Calculated properties

1. gas-phase addition reaction of MoO₂Br₂ with SiH₄ giving Mo(SiH₃O)(OH)Br₂: ωB97M-V//ωB97X-D3(BJ) (remark: not checked against measurements) Δ‡H at 298 K (singlet PES, referenced to separated reactants) 180.0 kJ/mol